Relaxed structures from a DFT study of Hf on Si's site near the interface of Hf0.5Zr0.5O2/SiO2 on Si(001)

They can include metastable forms and reference structures, such as a clean host or a free molecule. Learned potentials proposed many of the starting structures, and made any amorphous part.

A periodic cell (H4Hf18O130Si121Zr16), relaxed in HSE06:
289
Lattice="10.8885 0 0 0 10.8885 0 1.0861 -0.355 38.0228" pbc="T T T"
O 2.848 2.732 0.172
O 8.312 8.124 0.224
Si 4.029 3.851 0.296
Si 9.461 9.27 0.269
Si 1.592 1.728 0.427
Si 2.006 7.057 0.38
Si 4.1 9.398 0.431
Si 7.201 6.976 0.502
Si 7.507 1.8 0.582
Si 9.173 3.576 0.623
Si 0.239 8.149 1.546
Si 2.824 0.058 1.628
Si 8.481 0.021 1.72
Si 5.668 2.782 1.661
Si 3.024 5.466 1.722
Si 5.628 8.197 1.747
Si 8.304 5.39 1.804
Si 0.096 2.763 1.858
Si 4.264 1.385 2.983
Si 9.779 6.801 2.998
Si 1.52 9.536 3.001
Si 7.026 9.578 3.048
Si 1.552 4.165 3.069
Si 4.334 6.809 3.13
Si 9.774 1.3 3.199
Si 6.917 4.111 3.158
Si 5.62 0.033 4.383
Si 2.918 2.747 4.374
Si 8.336 2.716 4.437
Si 0.204 5.497 4.438
Si 2.902 8.197 4.384
Si 8.396 8.172 4.366
Si 5.637 5.473 4.532
Si 0.247 10.841 4.494
Si 1.595 1.381 5.783
Si 6.964 1.376 5.778
Si 4.24 4.09 5.795
Si 9.718 4.103 5.77
Si 7.047 6.845 5.798
Si 1.554 6.857 5.778
Si 9.722 9.506 5.791
Si 4.271 9.553 5.759
Si 8.348 0.011 7.099
Si 5.615 2.739 7.138
Si 11.087 2.737 7.119
Si 2.9 5.482 7.119
Si 5.648 8.2 7.125
Si 2.936 0.028 7.156
Si 8.379 5.462 7.16
Si 11.079 8.171 7.161
Si 4.285 1.393 8.528
Si 9.701 1.372 8.463
Si 1.549 4.126 8.468
Si 6.981 4.093 8.489
Si 4.276 6.823 8.476
Si 9.726 6.824 8.535
Si 1.551 9.545 8.497
Si 7.009 9.565 8.482
Si 11.034 -0.002 9.827
Si 8.333 2.715 9.836
Si 2.91 2.795 9.839
Si 5.625 5.46 9.842
Si 2.933 8.19 9.844
Si 5.674 0.031 9.852
Si 11.096 5.452 9.859
Si 8.349 8.214 9.863
Si 1.51 1.401 11.099
Si 4.281 4.125 11.248
Si 9.691 4.089 11.16
Si 1.565 6.834 11.204
Si 6.961 6.851 11.183
Si 4.329 9.549 11.184
Si 7.013 1.357 11.265
Si 9.683 9.569 11.271
Si 2.939 0.095 12.389
Si 10.996 2.665 12.482
Si 8.363 5.509 12.475
Si 5.647 2.731 12.596
Si 2.936 5.53 12.597
Si 5.654 8.198 12.616
Si 11.089 8.192 12.561
Si 8.304 -0.013 12.718
Si 1.5 4.059 13.715
Si 1.633 9.625 13.741
Si 4.266 1.323 13.897
Si 7.029 4.164 13.851
Si 9.704 6.836 13.902
Si 9.692 1.364 14.032
Si 4.224 6.944 14.036
Si 6.976 9.48 14.15
Si 2.61 2.515 15.034
Si 10.901 5.214 15.058
Si 0.519 0.199 15.168
Si 8.605 3.091 15.227
Si 5.889 5.742 15.152
Si 3.255 8.805 15.218
Si 5.074 10.419 15.217
Si 8.214 7.838 15.46
O 1.549 1.395 15.562
O 9.78 4.151 15.67
O 7.03 6.749 15.75
H 0.784 5.862 16.139
O 3.058 3.271 16.39
O 5.237 5.034 16.464
H 5.349 -0.029 16.615
O 7.82 2.622 16.593
O 11.2 10.288 16.584
O 2.487 8.699 16.692
O 8.904 8.081 16.939
Si 1.295 9.416 17.556
Si 2.591 3.395 17.925
O 1.075 3.999 17.998
Si 5.215 4.908 18.043
O 10.064 5.96 18.032
Si 7.829 2.932 18.176
Si 9.794 7.55 18.205
O 11.222 8.305 18.23
O 9.295 3.524 18.532
O 6.555 3.956 18.543
O 3.789 4.313 18.54
O 2.702 1.963 18.637
Si 10.572 4.547 18.66
O 1.99 10.321 18.702
O 7.446 1.623 19.008
O 5.564 6.131 19.001
Si 2.099 0.801 19.575
O 9.012 7.791 19.631
O 0.597 1.296 19.948
O 6.709 10.165 19.992
O 10.903 4.774 20.211
Si 7.542 0.645 20.297
O 9.14 0.382 20.491
Hf 6.397 5.078 20.561
O 2.955 0.622 20.924
Si 10.435 1.077 21.129
O 8.122 4.426 21.089
Si 9.247 8.052 21.229
Hf 6.071 8.844 21.308
O 5.167 3.909 21.507
O 6.495 6.782 21.515
O 10.481 8.958 21.531
O 7.064 1.292 21.684
O 3.381 5.749 21.748
Zr 9.932 4.53 21.861
O 10.167 2.458 22.002
O 4.235 8.24 21.983
O 9.373 6.642 22.078
O 7.945 8.69 22.056
O 1.639 7.679 22.19
O 2.726 3.164 22.313
Si 3.855 4.302 22.308
O 11.053 0.278 22.401
Si 3.103 7.177 22.438
O 5.479 10.269 22.624
Hf 3.129 1.041 22.865
Zr 0.741 9.205 23.142
O 11.399 4.894 23.272
O 2.619 9.958 23.323
Zr 7.64 6.66 23.36
Hf 6.596 0.878 23.574
O 4.884 1.931 23.627
O 6.513 5.027 23.824
O 1.607 1.782 23.887
Hf 10.461 1.532 24.033
O 3.856 4.559 23.956
O 8.92 4.905 23.985
O 8.436 1.981 24.051
O 3.403 7.183 24.11
O 5.938 7.61 24.129
Zr 4.504 9.187 24.164
Hf 1.859 3.813 24.317
O 11.535 7.819 24.715
Zr 10.467 6.039 24.846
O 10.643 10.6 24.807
O 8.774 7.46 24.854
O 6.264 10.171 24.946
Hf 5.086 5.916 25.036
O 3.728 0.341 25.127
Zr 7.562 3.635 25.056
O 11.003 3.084 25.35
O 6.597 1.696 25.573
O 1.413 5.478 25.613
Zr 4.571 2.209 25.788
O 2.734 3.003 26.03
O 5.637 4.031 25.96
Hf 2.207 7.317 26.085
O 3.741 8.783 26.075
O 6.747 6.26 26.374
O 3.825 6.047 26.583
O 8.638 9.748 26.608
O 9.794 5.995 26.707
Zr 6.842 10.633 26.82
O 1.471 0.768 26.933
Hf 8.325 7.583 26.857
O 1.298 9.109 26.942
Hf 10.555 10.423 26.852
O 8.014 3.741 26.968
Zr 3.043 10.473 26.962
O 9.953 1.453 27.129
Hf 0.946 2.707 27.262
O 4.738 0.879 27.403
O 6.535 8.796 27.632
Zr 6.525 4.918 27.942
O 1.972 6.901 28.139
O 9.989 7.919 28.123
O 7.288 1.134 28.244
O 10.396 3.914 28.293
O 2.247 3.779 28.432
Hf 8.885 2.496 28.456
O 4.936 3.642 28.479
Zr 3.387 5.469 28.571
O 8.031 6.174 28.626
Hf 9.961 5.857 28.847
O 5.239 6.388 28.93
O 10.64 10.325 28.945
O 2.791 9.715 28.955
Zr 0.852 8.507 29.063
Zr 5.623 1.878 29.267
O 0.937 1.859 29.442
O 7.308 3.457 29.481
Hf 5.795 8.322 29.466
O 5.426 10.461 29.713
O 3.757 1.502 29.971
O 11.097 6.924 30.205
O 9.271 1.869 30.347
Hf 2.375 2.955 30.303
O 2.96 5.08 30.469
O 7.4 8.216 30.464
Hf 3.633 10.36 30.592
Zr 10.899 0.48 30.663
O 9.556 4.664 30.842
O 4.439 8.473 30.979
O 0.918 9.355 30.977
O 5.854 2.512 31.334
Zr 7.931 3.245 31.485
O 1.987 0.855 31.686
O 1.069 3.696 31.733
Si 7.736 8.416 32.026
Si 10.595 4.504 32.056
O 3.506 3.36 32.176
O 7.098 4.939 32.179
Hf 11.184 7.861 32.23
O 2.421 7.21 32.346
O 9.196 7.858 32.283
O 9.899 0.114 32.377
O 7.489 9.961 32.406
Si 4.845 2.594 32.611
Zr 2.533 5.182 32.557
O 7.826 1.713 32.719
O 11.249 5.815 32.716
O 3.239 9.84 32.776
O 6.537 7.603 32.854
Si 8.427 0.254 33.019
O 4.288 1.112 32.991
Hf 4.085 7.957 33.037
Si 2.776 0.474 33.076
O 4.765 5.963 33.054
O 9.802 3.595 33.175
Si 6.409 5.955 33.193
O 5.445 3.314 33.946
O 11.206 8.716 34.022
O 1.949 0.781 34.395
O 2.461 5.233 34.514
O 8.271 0.077 34.641
O 7.218 5.848 34.604
Si 10.01 3.439 34.829
O 3.443 7.645 34.903
O 11.532 2.88 35.18
O 9.288 7.46 35.346
O 3.502 2.53 35.433
O 8.818 2.507 35.351
O 9.653 4.907 35.392
Si 1.975 1.944 35.534
Si 5.124 2.796 35.471
Si 2.474 6.489 35.531
Si 10.775 8.146 35.456
O 6.22 1.582 35.618
Si 8.51 6.061 35.573
Si 7.83 1.252 35.654
O 11.857 7.008 35.833
O 5.441 3.799 36.718
O 10.81 9.228 36.698
O 1.883 1.253 36.998
O 2.897 5.917 36.994
O 7.88 6.006 37.068
O 8.166 0.8 37.157
H 5.832 9.616 37.244
H 10.738 3.637 37.314
O 4.097 7.916 37.989

A periodic cell (H4Hf18O130Si121Zr16, charge -1, net moment 1 μB), relaxed in HSE06:
289
Lattice="10.8885 0 0 0 10.8885 0 1.0861 -0.355 38.0228" pbc="T T T"
O 2.846 2.73 0.156
O 8.313 8.117 0.21
Si 4.027 3.848 0.313
Si 9.459 9.267 0.286
Si 1.595 1.725 0.442
Si 2.006 7.058 0.401
Si 7.202 6.976 0.52
Si 4.1 9.394 0.453
Si 7.505 1.797 0.606
Si 9.169 3.571 0.645
Si 2.823 0.056 1.645
Si 0.237 8.149 1.564
Si 8.479 0.016 1.738
Si 5.664 2.78 1.679
Si 3.022 5.463 1.739
Si 8.302 5.389 1.82
Si 5.63 8.194 1.766
Si 0.098 2.758 1.873
Si 4.261 1.385 3.003
Si 9.777 6.799 3.017
Si 1.517 9.537 3.019
Si 1.551 4.162 3.089
Si 4.333 6.807 3.15
Si 7.026 9.575 3.07
Si 9.774 1.296 3.216
Si 6.912 4.112 3.175
Si 5.618 0.033 4.398
Si 2.917 2.746 4.391
Si 8.334 2.715 4.445
Si 2.9 8.197 4.396
Si 8.396 8.169 4.384
Si 0.203 5.495 4.454
Si 5.634 5.472 4.549
Si 0.247 10.839 4.51
Si 1.595 1.379 5.8
Si 6.964 1.377 5.791
Si 4.24 4.087 5.812
Si 9.714 4.1 5.782
Si 7.047 6.843 5.815
Si 1.554 6.857 5.792
Si 9.723 9.502 5.809
Si 4.267 9.552 5.773
Si 8.348 0.011 7.102
Si 5.615 2.735 7.145
Si 11.084 2.737 7.122
Si 2.899 5.481 7.123
Si 5.645 8.199 7.129
Si 2.935 0.026 7.165
Si 8.378 5.459 7.167
Si 11.08 8.167 7.17
Si 4.284 1.392 8.535
Si 9.698 1.373 8.465
Si 1.547 4.126 8.47
Si 6.98 4.091 8.495
Si 4.273 6.823 8.479
Si 9.724 6.822 8.542
Si 1.552 9.543 8.505
Si 7.009 9.564 8.483
Si 5.674 0.028 9.845
Si 11.031 -0.001 9.817
Si 8.334 2.714 9.829
Si 2.908 2.796 9.829
Si 5.622 5.46 9.833
Si 2.936 8.189 9.839
Si 11.096 5.45 9.853
Si 8.347 8.214 9.853
Si 1.509 1.402 11.087
Si 4.279 4.124 11.238
Si 9.692 4.087 11.152
Si 1.565 6.834 11.196
Si 6.961 6.849 11.172
Si 4.332 9.545 11.178
Si 7.014 1.356 11.255
Si 9.679 9.57 11.26
Si 2.94 0.095 12.362
Si 10.995 2.662 12.46
Si 8.363 5.508 12.451
Si 11.087 8.195 12.541
Si 5.646 2.732 12.574
Si 2.936 5.528 12.58
Si 5.655 8.193 12.597
Si 8.305 -0.014 12.7
Si 1.497 4.057 13.695
Si 1.634 9.629 13.719
Si 7.031 4.164 13.83
Si 4.261 1.324 13.872
Si 9.701 6.837 13.88
Si 9.693 1.365 14.012
Si 4.222 6.945 14.017
Si 6.977 9.478 14.129
Si 2.607 2.512 15.008
Si 10.894 5.212 15.03
Si 0.522 0.204 15.143
Si 5.893 5.747 15.124
Si 8.608 3.094 15.2
Si 3.256 8.808 15.188
Si 5.071 10.418 15.184
Si 8.212 7.837 15.434
O 1.549 1.398 15.561
O 9.779 4.153 15.669
O 7.031 6.748 15.745
H 0.774 5.859 16.117
O 3.066 3.265 16.372
O 5.248 5.037 16.45
H 5.345 -0.032 16.584
O 7.828 2.621 16.58
O 11.2 10.294 16.568
O 2.491 8.7 16.676
O 8.901 8.079 16.929
Si 1.297 9.419 17.527
Si 2.6 3.394 17.9
O 1.084 3.999 17.992
Si 5.219 4.911 18.022
O 10.067 5.964 18.035
Si 7.837 2.932 18.155
Si 9.798 7.556 18.183
O 11.224 8.313 18.219
O 9.299 3.525 18.535
O 6.564 3.959 18.539
O 3.797 4.31 18.527
O 2.704 1.969 18.634
Si 10.579 4.547 18.641
O 1.987 10.32 18.689
O 7.457 1.629 19.005
O 5.564 6.128 18.997
Si 2.098 0.8 19.553
O 9.023 7.795 19.625
O 0.596 1.295 19.94
O 6.713 10.168 19.994
O 10.908 4.767 20.2
Si 7.544 0.651 20.291
O 9.139 0.381 20.507
Hf 6.397 5.063 20.541
O 2.949 0.623 20.912
Si 10.442 1.077 21.125
O 8.12 4.432 21.112
Si 9.251 8.048 21.22
Hf 6.074 8.833 21.291
O 5.165 3.91 21.506
O 6.49 6.768 21.509
O 10.475 8.963 21.545
O 7.056 1.299 21.677
O 3.374 5.748 21.75
Zr 9.943 4.53 21.846
O 10.173 2.456 22.003
O 4.238 8.237 21.986
O 7.943 8.675 22.047
O 9.382 6.64 22.075
O 1.64 7.682 22.192
O 2.721 3.167 22.31
Si 3.852 4.302 22.304
O 11.071 0.282 22.397
Si 3.103 7.177 22.439
O 5.497 10.253 22.619
Hf 3.119 1.043 22.846
Zr 0.744 9.208 23.143
O 11.398 4.893 23.274
Zr 7.639 6.646 23.345
O 2.626 9.96 23.32
Hf 6.595 0.875 23.563
O 4.876 1.917 23.617
O 6.512 5.019 23.83
O 1.611 1.785 23.891
Hf 10.464 1.534 24.029
O 8.438 1.975 24.05
O 3.857 4.555 23.955
O 8.92 4.902 23.99
O 3.403 7.181 24.111
O 5.939 7.601 24.128
Zr 4.51 9.182 24.159
Hf 1.858 3.814 24.319
O 11.534 7.822 24.716
Zr 10.463 6.042 24.841
O 8.766 7.454 24.849
O 10.646 10.603 24.807
O 6.261 10.171 24.947
Hf 5.087 5.913 25.039
O 3.725 0.339 25.137
Zr 7.562 3.632 25.057
O 11.003 3.081 25.352
O 6.593 1.696 25.564
O 1.41 5.479 25.613
Zr 4.567 2.202 25.781
O 2.734 3.005 26.032
O 5.636 4.028 25.967
Hf 2.206 7.317 26.087
O 3.741 8.781 26.073
O 6.743 6.263 26.381
O 3.822 6.045 26.584
O 8.639 9.749 26.605
O 9.794 6 26.705
Zr 6.844 10.636 26.818
O 1.473 0.768 26.938
Hf 8.325 7.582 26.853
O 1.3 9.11 26.944
Hf 10.558 10.424 26.855
O 8.014 3.742 26.97
Zr 3.046 10.471 26.965
O 9.954 1.452 27.135
Hf 0.948 2.707 27.266
O 4.739 0.884 27.405
O 6.534 8.804 27.634
Zr 6.525 4.919 27.947
O 1.973 6.903 28.141
O 9.989 7.922 28.123
O 7.288 1.138 28.242
O 10.396 3.917 28.293
O 2.247 3.781 28.434
Hf 8.887 2.499 28.461
O 4.935 3.653 28.493
Zr 3.389 5.471 28.578
O 8.032 6.176 28.627
Hf 9.962 5.86 28.849
O 5.239 6.395 28.932
O 10.641 10.327 28.947
O 2.793 9.716 28.961
Zr 0.851 8.508 29.068
Zr 5.623 1.882 29.273
O 0.937 1.863 29.444
O 7.311 3.459 29.485
Hf 5.794 8.329 29.471
O 5.428 10.47 29.719
O 3.755 1.507 29.97
O 11.098 6.924 30.204
O 9.273 1.87 30.348
Hf 2.374 2.961 30.308
O 2.957 5.083 30.472
O 7.398 8.22 30.467
Hf 3.634 10.365 30.6
Zr 10.9 0.482 30.668
O 9.559 4.665 30.844
O 4.441 8.48 30.983
O 0.914 9.356 30.981
O 5.853 2.516 31.338
Zr 7.932 3.249 31.493
O 1.986 0.857 31.687
O 1.069 3.696 31.738
Si 7.737 8.416 32.031
Si 10.594 4.505 32.062
O 3.508 3.364 32.177
O 7.096 4.942 32.182
Hf 11.186 7.865 32.244
O 2.422 7.212 32.349
O 9.197 7.856 32.279
O 9.899 0.118 32.38
O 7.494 9.961 32.411
Si 4.845 2.597 32.618
Zr 2.534 5.183 32.57
O 7.825 1.712 32.714
O 11.25 5.817 32.718
O 3.234 9.841 32.778
O 6.538 7.603 32.857
Si 8.429 0.256 33.028
O 4.287 1.11 32.982
Hf 4.084 7.958 33.048
Si 2.773 0.476 33.081
O 4.766 5.966 33.058
O 9.799 3.598 33.178
Si 6.411 5.955 33.202
O 5.445 3.313 33.951
O 11.198 8.722 34.028
O 1.947 0.784 34.397
O 2.466 5.24 34.519
O 8.27 0.082 34.646
O 7.218 5.848 34.609
Si 10.009 3.441 34.839
O 3.441 7.647 34.904
O 11.532 2.881 35.176
O 8.812 2.509 35.345
O 9.283 7.462 35.341
O 3.5 2.531 35.423
O 9.653 4.911 35.392
Si 1.974 1.943 35.546
Si 5.124 2.797 35.484
Si 2.472 6.492 35.547
Si 10.769 8.151 35.468
O 6.219 1.58 35.616
Si 8.508 6.064 35.588
Si 7.829 1.254 35.669
O 11.852 7.008 35.822
O 5.441 3.799 36.725
O 10.811 9.228 36.707
O 1.885 1.251 37.002
O 2.893 5.924 37.004
O 7.877 6.008 37.076
O 8.168 0.806 37.167
H 10.72 3.622 37.325
H 5.83 9.612 37.263
O 4.1 7.913 37.992
